compound; system; functional; remark; ⟨ε∞⟩
t-ZrO2:Ga (P42/nmc) with 6.25% Ga on the cation sublattice and 1.56% charge-compensating V_O on the O sublattice; +3% biaxial strain relative to the polar phase's (111) plane, lowest-energy orientation for this phase, one Zr30Ga2O63 SQS cell; r²SCAN; "not checked against measurements; the tetragonal cell is distorted, and is tetragonal only on average"; 4.91